DFT results

Within r2SCAN+rVV10, the reaction [I]* + Ru(EtCp)2 → EtCp* + [I]Ru(EtCp)* (Ru(EtCp)2 = bis(ethylcyclopentadienyl)ruthenium) at a full inhibitor layer of iodoethane (bound by EtI → C2H5* + I*; 1.7 per nm²), less one molecule per cell, on bare TiN(100) slab (1.78 nm² supercell) is found to have a Bader net atomic charge of the reacting Ti at the saddle point of 1.87 e, a Bader net atomic charge of the reacting I at the saddle point of -0.64 e and a Bader net atomic charge of the reacting Ru at the saddle point of 0.67 e. (cyclopentadienyl)trimethoxohafnium adsorbed on a full inhibitor layer of (dimethylamino)trimethylsilane (bound by SiMe3(NMe2) + H* → SiC3H9* + C2H7N; 2.5 per nm²), less one molecule per cell, on amorphous HfO2 film surface with an areal OH density of 6.7/nm² (1.19 nm² supercell) was studied in transition-state theory on HSE06-D3(BJ)//r2SCAN+rVV10 (remark: not checked against measurements; one patch of a glass that a learned potential made; with estimated vibrations), where its Arrhenius activation energy of molecular desorption at 250 °C equals 1.64 eV, its log10 k_des (k_des in s⁻¹) for desorption of the intact molecule at 150 °C equals 3.7, its log10 k_des (k_des in s⁻¹) for desorption of the intact molecule at 250 °C equals 7.5 and its log10 k_des (k_des in s⁻¹) for desorption of the intact molecule at 350 °C equals 10.0. The reaction Ru(EtCp)* + H2 → RuH(EtCp)* + H* (with that H on an atom that held the fragment) on β-Si3N4(0001) with 6.0 OH and 6.0 NH per nm², carrying the product of O-H* + Ru(EtCp)(NC4H4) → O-Ru(EtCp)* + pyrrole (1.50 nm² supercell) was studied in ωB97M-V//r2SCAN+rVV10 (remark: not checked against measurements; the slab has a lower form), where its transition-state energy relative to the adsorbed state equals 1.09 eV, its TS energy relative to separated reactants equals 0.51 eV and its ΔE_rxn (separated reactants → adsorbed products) equals -0.21 eV. HfCl4 adsorbed on a full inhibitor layer of phenylphosphonic acid (bound by PhPO3H2 + OH* → PC6H6O3* + H2O; 3.4 per nm²), less one molecule per cell, on amorphous SiO2 film surface with an areal OH density of 4.1/nm² (10 Pa gas pressure, 1.45 nm² cell) was studied in transition-state theory on r2SCAN+rVV10 (remark: not checked against measurements; one patch of a glass that a learned potential made; the slab has a lower form; with estimated vibrations), where its base-10 logarithm of the equilibrium fractional coverage of the intact adsorbate at 250 °C, without reactions equals 0.0. The reaction AlEt3 → AlEt2* + Et* (AlEt3 = triethylaluminium) at a full inhibitor layer of butanethiol (bound by BuSH → C4H9S* + ½ H2; 5.7 per nm²) on clean (0001) facet of Ru (10 Pa gas pressure, 1.57 nm² cell) was studied in transition-state theory on r2SCAN+rVV10 (remark: not checked against measurements; from a constrained structure, not a true saddle; the inhibitors move aside, over an unknown barrier; with estimated vibrations), where its log10 of the first-order pre-exponential factor for reaction of the adsorbed species in s⁻¹ at 250 °C equals 10.7 and its decadic logarithm of the rate coefficient in s⁻¹ for reaction out of the adsorbed state at 250 °C equals -21.7. Tetrakis(ethylmethylamido)hafnium adsorbed on 4H-SiC(0001), with one H on each top Si atom (1.56 nm² cell, gas at 10 Pa) was studied in transition-state theory on ωB97M-V//r2SCAN+rVV10 (remark: not checked against measurements; on the hexagonally stacked one of this polytype's two terraces), where its base-10 logarithm of the equilibrium fractional coverage of the intact adsorbate at 250 °C, without reactions equals -8.1. The reaction MoF6 → MoF6* (between the inhibitors) at a full inhibitor layer of ethanol (bound by EtOH → C2H5O* + ½ H2; 6.7 per nm²) on clean (110) facet of W (10 Pa gas pressure, 1.48 nm² cell) was studied in transition-state theory on rev-vdW-DF2//r2SCAN+rVV10 (remark: not checked against measurements; from a constrained structure, not a true saddle; the adsorbed precursor is ionized, so this holds only at about one per cell; the product can fall back, so it assumes a further step that takes 1 s; the top may be a constrained point on the way into the layer; with estimated vibrations), where its log10 of the net turnover frequency in s⁻¹ at 250 °C, neglecting competing reactions equals -3.9, its log10 of the net turnover frequency in s⁻¹ at 400 °C, neglecting competing reactions equals -3.9 and its log10 of the net turnover frequency in s⁻¹ at 550 °C, neglecting competing reactions equals -5.3. The reaction WCl5 → WCl4* + Cl* on clean (110) facet of Mo (1.12 nm² supercell) was studied in r2SCAN+rVV10 (remark: this method missed its lab check on barriers; a lower path may exist; a structure isn't fully relaxed), where its transition-state energy relative to the adsorbed state equals 0.02 eV and its TS energy relative to separated reactants equals -6.03 eV. Within r2SCAN+rVV10, the reaction HfCl4 → HfCl3* + Cl* at a full inhibitor layer of CF3C2H4SH (bound by CF3C2H4SH → C3H4SF3* + ½ H2; 6.1 per nm²) on clean (111) facet of Cu (1.48 nm² supercell) (remark: a surface atom is drawn up, over an unknown barrier; an unconfirmed saddle) is found to have a Hf–Cl distance between the reacting atoms in the transition state of 3.27 Å and a Cl–Cu distance between the reacting atoms in the transition state of 2.35 Å. Within transition-state theory on r2SCAN+rVV10, RuO4 adsorbed on GaN(0001) fully covered by OH and H2O in a 3:1 ratio, one per top Ga site (1.05 nm² supercell) (remark: not checked against measurements; the polar slab has an unscreened field; the slab has a lower form) is found to have an Arrhenius activation energy of molecular desorption at 250 °C of 0.36 eV, a log10 of the prefactor of molecular desorption in s⁻¹ at 250 °C of 15.4, a log10 k_des (k_des in s⁻¹) for desorption of the intact molecule at 150 °C of 11.2, a log10 k_des (k_des in s⁻¹) for desorption of the intact molecule at 250 °C of 12.0, a log10 k_des (k_des in s⁻¹) for desorption of the intact molecule at 350 °C of 12.5 and a log10 k_des (k_des in s⁻¹) for desorption of the intact molecule at 450 °C of 12.9. The reaction F* + HfCl4 → Cl* + HfFCl3 at a full inhibitor layer of aniline (bound by aniline → aniline*; 0.9 per nm²) on amorphous Al2O3 with a surface F density of 7.2 nm⁻² (1.11 nm² supercell) was studied in r2SCAN+rVV10 (remark: one patch of a glass that a learned potential made; the slab has a lower form), where its Bader net atomic charge of the reacting Al at the saddle point equals 2.59 e, its Bader net atomic charge of the reacting F at the saddle point equals -0.86 e, its Bader net atomic charge of the reacting Hf at the saddle point equals 2.55 e and its Bader net atomic charge of the reacting Cl at the saddle point equals -0.71 e. H2O adsorbed on a full inhibitor layer of ethanol (bound by EtOH + OH* → C2H5O* + H2O; 3.4 per nm²) on amorphous WO3, OH coverage 4.1 nm⁻² (native WOx model) (1.46 nm² supercell) was studied in rev-vdW-DF2//r2SCAN+rVV10 (remark: r2SCAN+rVV10 missed its lab check on layers' densities and losses; one patch of a glass that a learned potential made), where its adsorption energy for molecular (undissociated) adsorption, negative if favourable equals -0.51 eV. Within rev-vdW-DF2//r2SCAN+rVV10, bis(ethylcyclopentadienyl)ruthenium adsorbed on a full inhibitor layer of (dimethylamino)trimethylsilane (bound by SiMe3(NMe2) + H* → SiC3H9* + C2H7N; 2.8 per nm²), less one molecule per cell, on wurtzite CoO(0001) with 5.7 bridging OH per nm² (a model of native cobalt oxide) (1.40 nm² supercell) (remark: not checked against measurements; this method nearly closes the oxide's gap) is found to have an adsorption energy for molecular (undissociated) adsorption, negative if favourable of -0.83 eV. Within transition-state theory on rev-vdW-DF2//r2SCAN+rVV10 (no better than guessing on published processes), the initial uptake of bis(acetylacetonato)dioxomolybdenum with no inhibitor on TiN(111), with a full layer of O in the places of the next N, and H on one O in three versus amorphous Si3N4 with 4.3 NH2 and 4.3 NH per nm² (precursor pressure of 10 Pa) (remark: this method missed its lab check on sticking probabilities; first steps on ideal surfaces, not a film's selectivity; one patch of a glass that a learned potential made; the slab has a lower form; this approach missed its lab check on selectivity; uptake on Si3N4 may be too low; uptake on oxidised TiN may be too low) is found to have a log₁₀ of the uptake selectivity ratio, oxidized TiN over Si3N4, at 150 °C of -6.6, a log₁₀ of the uptake selectivity ratio, oxidized TiN over Si3N4, at 250 °C of -5.4 and a log₁₀ of the uptake selectivity ratio, oxidized TiN over Si3N4, at 350 °C of -4.7. Within transition-state theory on r2SCAN+rVV10, the reaction C5H14NSi* → CH2* + C4H12NSi* at a full inhibitor layer of (dimethylamino)trimethylsilane (bound by SiMe3(NMe2) → SiC5H14N* + ½ H2; 2.0 per nm²) on clean (111) facet of Rh (0.99 nm² supercell) (remark: this method missed its lab check on layers' densities and losses; r2SCAN+rVV10's magnetism here may be an artefact; with estimated vibrations) is found to have an Arrhenius activation energy of the forward reaction at 250 °C of 0.25 eV, a log10 of the forward pre-exponential factor (in s⁻¹) at 250 °C of 13.0, a log10 of the first-order rate constant of the forward reaction in s⁻¹ at 250 °C of 10.6 and a log10 of the forward rate per site in s⁻¹ at 250 °C, ignoring the reverse reaction of 10.6. Within transition-state theory on optB88-vdW//r2SCAN+rVV10, tetrakis(dimethylamido)hafnium adsorbed on a full inhibitor layer of (dimethylamino)trimethylsilane (bound by SiMe3(NMe2) → SiC5H14N* + H*; 2.7 per nm²) on bare CoSi2(111), ending in a Si-Co-Si trilayer (1.10 nm² cell) (remark: not checked against measurements; with estimated vibrations) is found to have an Arrhenius activation energy of molecular desorption at 250 °C of 0.87 eV, a log10 k_des (k_des in s⁻¹) for desorption of the intact molecule at 150 °C of 8.7, a log10 k_des (k_des in s⁻¹) for desorption of the intact molecule at 250 °C of 10.7 and a log10 k_des (k_des in s⁻¹) for desorption of the intact molecule at 350 °C of 12.0. The reaction O-H* + Ru(tmm)(CO)3 → O-Ru(CO)3(tmm·H)* (Ru(tmm)(CO)3 = tricarbonyl(trimethylenemethane)ruthenium) at a full inhibitor layer of ethanol (bound by EtOH + OH* → C2H5O* + H2O; 4.5 per nm²), less one molecule per cell, on hydroxylated monoclinic ZrO2(-111) facet bearing 4.5 bridging OH groups per square nanometer (1.33 nm² supercell) was studied in HSE06-D3(BJ)//r2SCAN+rVV10 (remark: not checked against measurements; other bonds change too), where its ΔE_rxn (separated reactants → adsorbed products) equals -1.19 eV. HfCl4 adsorbed on a full inhibitor layer of butanethiol (bound by BuSH + OH* → C4H9S* + H2O; 3.8 per nm²), less one molecule per cell, on disordered RuO2 layer on Ru(0001), with 3.8 OH per nm² (a model of ruthenium's native oxide) (10 Pa gas pressure, 1.57 nm² cell) was studied in transition-state theory on r2SCAN+rVV10 (remark: not checked against measurements; its electronic state is in doubt; one patch of a glass that a learned potential made; the reference layer relaxed to a lower form; with estimated vibrations), where its base-10 logarithm of the equilibrium fractional coverage of the intact adsorbate at 250 °C, without reactions equals 0.0.